With r2SCAN on HSE06 geometries, we obtain for the N_{i} defect in elemental silicon (charge 0, spin 1/2, about Cs symmetry, nucleus: Si with 4 Si at 2.36 to 2.45 Å, 5.66 Å from the atom with the most spin) (remark: the isotropic part lacks core polarization) an isotropic ²⁹Si hyperfine coupling a of -94.3 MHz and an axial ²⁹Si hyperfine coupling b (A∥ = a + 2b) of -6.68 MHz.
With r2SCAN on HSE06 geometries, we obtain for the B_{Si} defect in 3C-carborundum in #216 (3C polytype, charge 0, spin 1/2, about C3v symmetry, nucleus: Si with 4 C at 1.89 Å, 4.65 Å from the atom with the most spin, mean of 3 alike) (remark: the isotropic part lacks core polarization) an isotropic ²⁹Si hyperfine coupling a of -2.40 MHz and an axial ²⁹Si hyperfine coupling b (A∥ = a + 2b) of -1.06 MHz.